Computed values

| crystal | case | theory | remark | height-matched single-line IR intensity gained per simulation cell [km/mol] |
|---|---|---|---|---|
| hydroxylated α-cristobalite SiO2(101) (single silanols, 4.9 OH/nm²) | gain peak (mostly the symmetric C-H stretch of CH3 bonded to N) in the infrared difference spectrum (after less before, reacting groups only, field normal to the surface, 20 cm-1 line width) of the step O-H* + Mo(NMe2)4 → O-Mo(NMe2)3* + HNMe2, 1.6 nm² cell | r2SCAN+rVV10 | not checked against measurements; the product may have lower forms | 240 |
| clean Ru(0001) surface | gain peak (mostly the C-H stretch of CH3 bonded to C; the higher in wavenumber of 2 such) in the infrared difference spectrum (after less before, reacting groups only, field normal to the surface, 20 cm-1 line width) of the step Cu(acac)2 → Cu(acac)* + acac*, 1.0 nm² cell | r2SCAN+rVV10 | not checked against measurements; the product may have lower forms | 7.9 |
| Si(100)-(2×1), with one NH2 and one H on each dimer, and every NH2 on the same side of the row | gain peak (mostly the N-H stretch of weakly hydrogen-bonded NH bonded to Mo and Si) in the infrared difference spectrum (after less before, reacting groups only, field normal to the surface, 20 cm-1 line width) of the step N-H* + MoO2Cl2 → N-MoO2Cl* + HCl, 1.2 nm² cell | r2SCAN+rVV10 | not checked against measurements; the product may have lower forms | 5.8 |